Calculated properties

Au$_{5}$Ta (P$\bar{6}$2m) by DFT (r2SCAN) → nearest-neighbour Au–Au distance 2.75 Å, minimum tantalum–gold bond distance d$_{min}$ 2.86 Å
Sr6Cu3P5 (P42mc) by r²SCAN+rVV10 → minimum copper–phosphorus bond distance d$_{min}$ 2.13 Å, minimum strontium–phosphorus bond distance d$_{min}$ 2.87 Å
Pt$_{3}$Y$_{2}$Si$_{2}$ (Pbam) by DFT (r2SCAN) → minimum platinum–silicon bond distance d$_{min}$ 2.48 Å, minimum yttrium–silicon bond distance d$_{min}$ 2.95 Å
CH4Co2O7P2 (C2/c) by r²SCAN+rVV10 → minimum hydrogen–oxygen bond distance d$_{min}$ 0.98 Å, minimum hydrogen–carbon bond distance d$_{min}$ 1.09 Å, minimum phosphorus–oxygen bond distance d$_{min}$ 1.52 Å, minimum cobalt–oxygen bond distance d$_{min}$ 1.96 Å
Y6Pd2Ga (Immm) by DFT (r2SCAN) → nearest-neighbour Pd–Pd distance 2.74 Å, minimum yttrium–palladium bond distance d$_{min}$ 2.76 Å, minimum yttrium–gallium bond distance d$_{min}$ 3.06 Å
In$_{4}$IrSr (Cmcm) by DFT (r2SCAN) → minimum iridium–indium bond distance d$_{min}$ 2.66 Å, nearest-neighbour In–In distance 2.99 Å, minimum strontium–indium bond distance d$_{min}$ 3.36 Å
Rh$_{4}$YLaGe$_{4}$ (P4/mmm) by DFT (r2SCAN) → minimum rhodium–germanium bond distance d$_{min}$ 2.45 Å, minimum yttrium–germanium bond distance d$_{min}$ 3.19 Å, minimum lanthanum–germanium bond distance d$_{min}$ 3.24 Å
Y5CuZn4 (P4/mmm) by DFT (r2SCAN) → minimum yttrium–copper bond distance d$_{min}$ 3.03 Å, minimum yttrium–zinc bond distance d$_{min}$ 3.07 Å
Ga$_{8}$Pd$_{4}$Ca (I4/mmm) by DFT (r2SCAN) → minimum palladium–gallium bond distance d$_{min}$ 2.60 Å, nearest-neighbour Ga–Ga distance 2.62 Å, minimum calcium–gallium bond distance d$_{min}$ 3.08 Å
InAuCuPt (I$\bar{4}$m2) by DFT (r2SCAN) → minimum copper–gold bond distance d$_{min}$ 2.83 Å, minimum platinum–copper bond distance d$_{min}$ 2.83 Å, minimum platinum–indium bond distance d$_{min}$ 2.83 Å
NbS2BrCl (P-1) by r²SCAN+rVV10 → nearest-neighbour S–S distance 2.01 Å, minimum niobium–sulfur bond distance d$_{min}$ 2.47 Å, minimum niobium–chlorine bond distance d$_{min}$ 2.57 Å, minimum niobium–bromine bond distance d$_{min}$ 2.74 Å
ordered Mg$_{0.5}$Zn$_{4.5}$Cu (P6/mmm) by DFT (r2SCAN) → minimum copper–zinc bond distance d$_{min}$ 2.41 Å, nearest-neighbour Mg–Mg distance 2.83 Å
SnRhU (P$\bar{6}$2m) by DFT (r2SCAN) → minimum rhodium–tin bond distance d$_{min}$ 2.76 Å, minimum uranium–rhodium bond distance d$_{min}$ 3.01 Å
NiTi$_{2}$P$_{5}$ (Pnma) by DFT (r2SCAN) → minimum nickel–phosphorus bond distance d$_{min}$ 2.16 Å, nearest-neighbour P–P distance 2.19 Å, minimum titanium–phosphorus bond distance d$_{min}$ 2.49 Å
monoclinic C7H3AgN2O2S (P2_1/c, No. 14) by r²SCAN+rVV10 → minimum silver–nitrogen bond distance d$_{min}$ 2.30 Å
AgSnBr3 (P21/m) by r²SCAN+rVV10 → minimum tin–bromine bond distance d$_{min}$ 2.75 Å, minimum silver–bromine bond distance d$_{min}$ 2.81 Å